Computed values

The (010) surface of In2Ga2STe5 (space group Cm) (8.3 Å film) was studied in GGA-PBEsol, where its surface energy per unit area equals 0.3 J/m2.
Within DFT-LDA, the (100) surface of YSc4AlN6 (space group C2/m) (4.7 Å film) (remark: doubtful: it includes the strain energy of another functional's geometry) is found to have a surface energy per unit area of 3.3 J/m2.
Within HSEsol, the (100) facet of HfGe2BiO8 (space group I-4m2, #119) (thickness t = 10.2 Å) (remark: doubtful: it includes the strain energy of another functional's geometry) is found to have a surface energy per unit area of 0.8 J/m2.
Within r²SCAN, the (110) facet of BiIn2Te (space group Cmcm, #63) (thickness t = 9.1 Å) is found to have a surface energy per unit area of 0.2 J/m2.